Calculated properties

Within r2SCAN+rVV10, the reaction Mo(cht)(CO)3 → C10H7MoO3* + H* (by C-H scission; Mo(cht)(CO)3 = tricarbonyl(cycloheptatriene)molybdenum) at a full inhibitor layer of trimethoxy(propyl)silane (bound by Si(nPr)(OMe)3 → SiC5H13O2* + CH2O* + ½ H2; 2.0 per nm²), less one molecule per cell, on bare W(110) surface (supercell area of 1.48 nm²) (remark: the reference layer relaxed to a lower form) is found to have a Bader charge of the reacting W atom at the transition state of 0.25 e, a Bader charge of the reacting C atom at the transition state of -0.43 e and a Bader charge of the reacting H atom at the transition state of -0.17 e.